Compound & Space group & System & Theory & Formation energy [eV] \\
\hline
MgZn7SSe7 & Cm & neutral S interstitial, 32-atom cell, from the pure elements & DFT-PBEsol & 1.62 \\